Simulation summary

When C on O's site in monoclinic ZrO2 [P21/c] (charge -2, at a 4-fold site of O, C1 symmetry) is calculated with PBEsol at r²SCAN's lattice, the mean distance from C to 4 Zr neighbours (for the defect's C) is 2.138 Å. We ran HSE on Se on the S sublattice in 2D Janus WSSe (2H, free-standing monolayer) and found that its most stable charge with Fermi level in mid gap is 0.00 e and its only stable charge is 0.00 e. We ran binary-encounter-Bethe (BEB) theory on Hartree-Fock orbitals with an ωB97M-V threshold on gaseous tBuCOOH (name: pivalic acid) (remark: not checked against measurements) and found that its total electron-impact ionization cross section at 12 eV is 0.146 Å², its total electron-impact ionization cross section at 15 eV is 0.853 Å², its total electron-impact ionization cross section at 20 eV is 3.62 Å², its total electron-impact ionization cross section at 30 eV is 8.45 Å², its total electron-impact ionization cross section at 50 eV is 13.0 Å² and its total electron-impact ionization cross section at 70 eV is 14.4 Å². We ran r²SCAN on the perfect screw dislocation in Ge [Fd-3m] (Burgers vector 1/2⟨110⟩, line along ⟨110⟩, core structure: shuffle set, in the middle of a six-membered ring, dipole array with cores 19 Å apart) (remark: not checked against measurements) and found that its lowest change in an atom's Voronoi volume from the bulk (at the core) is -1.6 % and its highest change in an atom's Voronoi volume from the bulk (at the core) is 1.5 %.